Computed values

Q: What does HSE06-D3(BJ)//r2SCAN+rVV10 give for the etch step (*N)ZrF3 + HF(g) + H2O(g) → *NH + H2O(g) + ZrF4(g) (HF breaking the last Zr-N back bond, with H2O as the proton's relay; once the site has reacted with 2 HF; Zr in place of the reacting Si atom; the site also has a dative bond to *NH2) on β-Si3N4(0001) slab capped with 6.0 NH2/nm² and 6.0 NH/nm² (1.50 nm² surface cell) (remark: r2SCAN+rVV10 missed its lab check on barriers; a higher saddle may lie on the way)?
A: The E_a (from the adsorbed state) is 1.10 eV, the TS energy relative to isolated reactants is -0.37 eV, the energy barrier for the back reaction from the adsorbed product complex is 1.59 eV and the largest forward energy span between any two states of the reaction profile, including desorption is 2.47 eV.

Q: What does DFT-r2SCAN give for an extra Ni atom in densified amorphous SiO2 (charge +3, Fermi level at mid-gap, mean over cells' lowest sites) (remark: not checked against measurements; the glass is a bond-switching model; charge or spin leaves the guest in some cells; an electronic state is unsure)?
A: The incorporation energy with respect to bulk Ni is 7.98 eV and the formation energy with μ_Ni set to the energy of an isolated Ni atom is 3.38 eV.

Q: What does ωB97M-V/SMD//B3LYP-D4 with no outer waters give for the aqueous conversion of [La(C2O4)2(H2O)4]⁻ (dodecahedral, singlet, ligand bound by 4 carboxyl O) to [La(C2O4)2(H2O)3]⁻ (pentagonal bipyramidal, singlet, ligand bound by 4 carboxyl O) (balanced by liquid water; ligand, in any protonation state: oxalate) (remark: not checked against measurements)?
A: The standard Gibbs energy difference (products − reactants) at 25 °C is 3.5 kJ mol⁻¹.

Q: What does HSE06 on r2SCAN geometries give for BAs (F-43m) with O on 3.12% of the As sites (1.1×10²¹ cm⁻³) (periodic array of neutral dopants, at the undoped r2SCAN lattice, site symmetry mm2, no spin-orbit coupling) (remark: not checked against measurements; another form is close in energy, and other methods may prefer it)?
A: The computed gap between occupied and unoccupied bands of the doped supercell at the sampled k-points is 0.515 eV.

Task: estimate the optB88-vdW//rev-vdW-DF2 result for the reaction 9 Cu(dmap)2(g) + 15 [AlH(CH3)2]2(g) → Cu9Al4(s) + 18 Al(dmap)(CH3)2(g) + 8 Al(CH3)3(g) + 15 H2(g) (dmap: 1-dimethylamino-2-propoxide) (remark: this method missed its lab check, putting depositions too far uphill).
Answer: electronic energy of reaction -35.15 eV, Gibbs free energy change at 200 °C for gaseous reactants and products each at 1 bar -45.58 eV, Gibbs free energy change at 300 °C for gaseous reactants and products each at 1 bar -47.62 eV and Gibbs free energy change at 400 °C for gaseous reactants and products each at 1 bar -49.68 eV

Task: estimate the DD-PBE0 on r2SCAN geometries result for an interstitial Rb in porous organosilicate glass (SiCOH) (methyl:Si ratio 2:3) (in charge state +1, mean value across supercells) (remark: not checked against measurements; the glass is a bond-switching model).
Answer: effective migration barrier over 10 Å, measured from the lowest site 0.51 eV

Q: What does HSE06 ΔSCF on r2SCAN geometries give for a metal with a share of the trapped electrons at interstitial H (charge -1; with two electrons trapped on metals) in amorphous Ga2O3 (a-Ga2O3) (remark: not checked against measurements; a learned potential made the glass; without the cell's charged background, about 0.2 eV higher per unit of positive charge; some sites may ionize in a larger cell; most sites include a lasting rearrangement of the glass)?
A: The ΔE_B(Ga 2p) relative to the Ga average in the defect-free film (mean of 60 sites where the atom is Ga) is -0.63 eV, the minimum Ga 2p core-level shift (CLS) across 60 Ga sites, referenced to the mean Ga binding energy in the defect-free film is -1.89 eV, the shift in Ga 2p core-electron binding energy (ΔCEBE) from the Ga average of the film without defects, maximum of 60 gallium sites is 0.24 eV, the Ga 2p core-level shift (CLS) averaged over the 45 sites with 3 O as bonded neighbours and referenced to the mean Ga binding energy in the defect-free film is -0.63 eV and the Ga 2p core-level shift (CLS) averaged over the 14 sites with 4 O as bonded neighbours and referenced to the mean Ga binding energy in the defect-free film is -0.66 eV.

Q: What does DFT-HSE06 give for the (Zn_{Si}–Ni_{i}) defect complex in c-silicon (charge 0, spin 1, about C3v symmetry, nucleus: Si with 4 Si at 2.36 Å, 5.99 Å from the atom with the most spin, mean of 6 alike) (remark: the ground state is unsure)?
A: The net spin within the atom's Voronoi cell is 0.019 electrons, the atomic s spin population ρ_s (PAW sphere) is 0.002 electrons, the local p-channel spin population (PAW-sphere projection) is 0.007 electrons and the integrated d spin density inside the atomic PAW sphere is 0.001 electrons.

Task: estimate the r2SCAN+rVV10 result for the reaction H* + H* → H2(g) (recombinative desorption) at two neighbouring top atoms (Ga-H and Ga-H) on Al0.5Ga0.5N(0001) covered with H (H atop 3 of 4 outermost atoms, 1.02 nm² lateral cell) (remark: its k-points omit Γ, so the gap may be too wide; one random arrangement of the alloy).
Answer: vacuum-aligned lowest empty level of the slab after reaction and purge of any gaseous product -4.20 eV

Q: What does rev-vdW-DF2 give for the reaction (CH3)2NNH2* → N(CH3)2* + NH2* on Rh(111) precovered with 1.9 acac per nm² (1.57 nm² cell, acac: acetylacetonate) (remark: this method missed its lab check on clean surfaces' barriers; any barrier to entering the layer is left out)?
A: The E_a,app (from the gas-phase reactant) is -1.17 eV.

Task: estimate the DFT-r2SCAN result for a nitrogen dangling bond with two Ga neighbours and one Al neighbour plus an added F atom, near the interface of SiO2 grown on the polar faces of Al0.25Ga0.75N (1.1 Å deep in Al0.25Ga0.75N, interface 2, N-face (000-1) Al0.25Ga0.75N/SiO2) (remark: one site in one model; the site was built around H, so may be tight; a lower structure may be missing; the passivant doesn't stay bonded at the defect; the defect moves or rebonds away from this site; not checked against measurements).
Answer: energy gained by moving F from an interstitial site 4.8 Å into Al0.25Ga0.75N to the bound site, E_F at the gap centre of Al0.25Ga0.75N 0.83 eV and ΔE_b (positive if bound) with respect to F_i 4.8 Å deep in the Al0.25Ga0.75N, E_F = E_CBM(Al0.25Ga0.75N) 0.43 eV

Task: estimate the DFT-PBEsol result for Ti5Si3 (P63/mcm) (Mn5Si3-type structure, in tension along [0001], other stresses relaxed) (remark: past the first instability in r2SCAN).
Answer: σ_true (tension, ε = 25%) 25.8 GPa and σ_true (tension, ε = 27.5%) 24.7 GPa

Task: estimate the r2SCAN+rVV10 result for a gain peak (mostly the O-H stretch of OH bonded to two Hf) in the infrared difference spectrum (after less before, reacting groups only, field normal to the surface, 20 cm-1 line width) of the step O-MoF5* + H2O → O-MoF4(OH)* + HF (earlier: MoF6 binds at O-H and loses F as HF) on OH-covered monoclinic HfO2(-111) (2.3 terminal OH nm⁻², 2.3 bridging OH nm⁻²) (cell area 1.3 nm²) (remark: not checked against measurements; other bonds also changed, which the equation doesn't show; the product may have lower forms).
Answer: IR band strength gained per cell, quoted for a single line with the same peak height 3.3 km/mol

Task: estimate the DFT-HSE06 result for interstitial O near the interface of SiO2 on Si0.75Ge0.25(001) strained to Si (0.9 Å into the Si0.75Ge0.25 from interface 2, bonded to 2 Si at charge 0, Fermi level at the VBM of Si0.75Ge0.25, against O2 molecules) (remark: one site in one model; the defect moves or rebonds away from this site; not checked against measurements).
Answer: formation energy of the defect with charge q = 0 -3.68 eV

Task: estimate the DD-PBE0 result for the V_O-2H complex in a-InZnO with In:Zn = 1:2 (remark: a learned potential made the glass; not checked against measurements).
Answer: standard deviation over sites of the Fermi level at which charge states +2 and 0 have equal formation energy 0.19 eV

Q: What does DFT-HSE06 give for Ca on Y's site in YAG (Y3Al5O12) (Ia-3d) (remark: a lower state may be missing; a further charge may be stable; not checked against measurements)?
A: The highest stable charge state is 1 e and the lowest charge state that is stable is -1 e.